Simulation summary

| Crystal | Space group | System | observed | Method | Remark | Result |
|---|---|---|---|---|---|---|
| Cs3HF2 (001) | Immm | thickness t = 6.4 Å | - | HSE06@PBE | - | ionization energy 4.29 eV |
| ZrSn3Se3S5 | P1 | - | - | DFT (LDA) | doubtful: the gap is so narrow that the bands may be inverted | average electron effective mass 0.50 m_0 |
| Fe2Pt3PdNi2 | Cmmm | substitutional Au impurity at the Pt site (next to 4 Fe, 4 Ni and 4 Pt), 16.7% Au-doped | - | DFT (PBE) | - | a-axis length 7.371 angstrom; b-axis lattice constant 7.711 angstrom; cell parameter along the c axis 3.900 angstrom; average distance from the dopant site to its 12 nearest neighbors 2.727 angstrom; per-atom volume change ΔV/V0 0.977 % |
| BaCO3 | Pnma | (001) surface, 13.3 Å film | - | DFT (LDA) | - | ionization energy 4.40 eV |
| GaAlNAs (11-20) | P3m1 | thickness t = 7.0 Å | - | DFT (PBEsol) | - | electron affinity (EA) 3.99 eV |
| copper(II) oxide | - | (101)-oriented film, ca. 8 Å thick, outermost oxygen exchanged for sulfur | - | DFT (LDA) | - | magnetic moment per atom 0.00 μB per atom |
| Sc2FeCoO6 | R3 | - | - | hybrid DFT (HSE06) | - | theoretical band-gap energy 3.65 eV |
| rubidium hexafluorostannate (10-10) | P-3m1 | thickness t = 5.4 Å | - | DFT (LDA) | - | electron affinity (EA) 2.11 eV |
| NiCoB2 | P21/m | - | - | DFT (r2SCAN) | - | minimum atomic pair distance r_min 1.807 angstrom |
| ZrSnHf4O12 | I222 | - | - | DFT (PBE) | doubtful: it includes the strain energy of another functional's geometry | formation enthalpy -2.92 eV per atom |
| Li6AgZn | R-3m | - | - | DFT (PBEsol) | - | a-axis length 4.498 angstrom; cell parameter along the c axis 22.03 angstrom |
| TaMn (100) | Cmmm | thickness t = 11.1 Å | - | DFT (PBE) | - | magnetic moment per atom 0.69 μB per atom |
| In2GaSb2As (010) | Imm2 | thickness t = 13.3 Å | - | DFT (LDA) | - | E_vac − EF 4.55 eV |
| gamma-triphosphorus pentanitride | - | - | - | WC | - | theoretical direct gap Eg,dir 3.278 eV |
| Na3As-type sodium phosphide (0001) | - | thickness t = 8.8 Å | - | MACE-MPA-0 (machine-learned potential) | - | γ_surf 0.35 J m-2 |
| Co4Pd3 | - | (100)-oriented film, ~10 Å thick ({211} of the parent cubic lattice), outermost Pd replaced by Ir | - | DFT (PBEsol) | - | E_vac − EF 5.26 eV |
| Na2Au | I4/mcm | - | - | DFT (LDA) | - | electronic DOS in a window of about ±0.4 eV centered on the Fermi energy 0.293 states/eV per atom |
| R8 Ge | R-3 | neutral C interstitial, 32-atom cell, from the pure elements | - | DFT (PBE) | - | energy of formation 2.61 eV |
| ordered TaW0.5Mo0.5Si4 (010) | Cmm2 | thickness t = 8.0 Å | - | DFT (PBE) | - | average distance from each atom to its closest neighbor 2.549 angstrom; z_max − z_min of the slab's atomic positions 6.473 angstrom; minimum atomic pair distance r_min 2.524 angstrom |
| HfVO4 (001) | P21 | thickness t = 9.9 Å | - | hybrid DFT (HSE06) | doubtful: the step to a band edge, which was taken from another method's bands, may not hold here | electron affinity (EA) 2.23 eV |
| ordered Pt3Si1.5Ge0.5 | C2/m | - | - | DFT (PBE) | - | volumetric mass density 14.06 g cm⁻³; average distance from each atom to its closest neighbor 2.506 angstrom; a-axis length 12.20 angstrom; b-axis lattice constant 3.392 angstrom; cell parameter along the c axis 7.575 angstrom; conventional unit cell angle β 90.81 ° |
| SnGeS2Se2 | Pm | sheet, 2 layers | - | PBE+D3(BJ) | - | average distance from each atom to its closest neighbor 2.525 angstrom; thickness between the outermost atoms 8.905 angstrom; mean interlayer d-spacing 5.870 angstrom |
| In3Ga2 | I4/mmm | Sn substituting for In (12-fold site), 1 in 15 | - | DFT (PBE) | - | a-axis length 3.301 angstrom; cell parameter along the c axis 21.92 angstrom; average distance from the dopant site to its 12 nearest neighbors 3.394 angstrom; per-atom volume change ΔV/V0 0.273 % |
| CaV2As2 (11-20) | P-3m1 | thickness t = 7.9 Å | - | DFT (PBE) | - | E_vac − EF 3.70 eV |
| dolomite-type BaB2TiO6 | - | substitutional Sb impurity at the Ti site, 1 in every 4 substituted | - | DFT (r2SCAN) | - | ΔE_sub 7.00 eV |
| MoSeTe | P-3m1 | two-dimensional structure, 1L nanosheet | - | GLLB-SC | - | mh* (harmonic average over directions) 0.862 m_0 |
| iron rhodium | - | (110)-oriented film, ca. 10 Å thick, outermost iron exchanged for indium | - | DFT (PBE) | - | electronic DOS in a window of about ±0.2 eV centered on the Fermi energy 0.657 states/eV per atom; spin polarisation near the Fermi level -45.88 %; highest spin magnetic moment among all atomic sites 3.222 μ_B |
| Sc3AlIn2N6 | P31m | neutral N self-interstitial, 36-atom supercell, referenced to the pure elements | - | r2SCAN+D3(BJ) | doubtful: it includes the strain energy of another functional's geometry | energy of formation 3.22 eV |
| ordered Sn0.25Si0.25Ge0.5 (110) | I-42d | d_slab = 6.3 Å, hydrogen termination | - | DFT (r2SCAN) | - | ionization energy 4.81 eV |
| β-quartz germania | P6222 | - | GeO2 (phase not stated): formation enthalpy = -580 kJ/mol (298 K) | DFT (PBEsol) | - | formation enthalpy -1.61 eV per atom |
| MnP2SnS6 | C2 | sheet, 1 layer | - | r2SCAN+rVV10 | - | ionization energy 5.77 eV |
| alpha-Bi2Pd (001) | C2/m | thickness t = 11.2 Å | - | DFT (PBE) | - | average distance from each atom to its closest neighbor 2.837 angstrom; z_max − z_min of the slab's atomic positions 8.892 angstrom; minimum atomic pair distance r_min 2.806 angstrom |